{"compound": "CaMgSn₂O₆", "space_group": "R3", "method": "HSE06", "ΔE_mix vs. R3̄ CaSnO₃ and R3̄ MgSnO₃ [meV atom⁻¹]": 16.24}